Simulation summary

* RhCr2RbO8 [C2/m, monoclinic]: r2SCAN electron effective mass 1.30 m_e
* BiGa2O2(AsO4) [C2/c]: r2SCAN electron effective mass 0.55 m_e
* Cs3LaPu2S6 [C2/m]: r2SCAN+rVV10 electron effective mass 12.00 m_e
* Rb4GeP4S12 [C2/c, monoclinic]: r2SCAN+rVV10 electron effective mass 2.50 m_e
* InCmSe2 [R-3m, rhombohedral]: r2SCAN+rVV10 electron effective mass 0.80 m_e
* C3H12N12O2 [P-1]: r2SCAN+rVV10 electron effective mass 10.00 m_e
* PbAgICl2 [P21/m, monoclinic]: r2SCAN+rVV10 electron effective mass 0.62 m_e
* WMgLiF6 [P-31c, trigonal]: r2SCAN+U electron effective mass 0.63 m_e
* RhMnTiGe [F-43m, cubic]: r2SCAN electron effective mass 2.40 m_e
* HfMnO4 [P2/c, monoclinic]: r2SCAN+U electron effective mass 2.20 m_e
* C10H16O [P21, monoclinic]: r2SCAN+rVV10 electron effective mass 14.00 m_e
* GaBiO3 [P4mm, tetragonal]: r2SCAN electron effective mass 0.38 m_e